Simulation summary

Within r²SCAN+rVV10, an unsaturated bond on a Ge atom bonded to three other Ge atoms, close to the interface of SiO2 on Ge(001) (0.7 Å into the Ge from interface 1, total charge 0, reaction: Ge• + HCl → Ge-Cl + H) (remark: one path at one site in one model; the released atom ends up bonded, not free; an end point may not be fully relaxed; not checked against measurements) is found to have a final-state energy on the reaction path, measured from the unreacted neutral dangling bond and isolated HCl of -0.07 eV.